trigonal AlGaN2 (No. 156), (11-20)-oriented surface, 9.4 Å slab
functional: PBEsol
VBM depth below vacuum: 5.87 eV

AlGaCl6 (C2), sheet, 2 layers
functional: LDA
remark: doubtful
electron band mass: 1.05 m₀

monoclinic In8P3As2Sb3 (No. 6)
functional: PBEsol
atomic volume: 29.4 Å³ per atom

β-Sn (No. 141), (100)-oriented surface, 11.9 Å slab
functional: PBE
specific surface energy: 0.39 J/m²
experiment: Sn (I41/amd): mean surface energy 0.685 J/m² (in Sn vapour, wire stretching)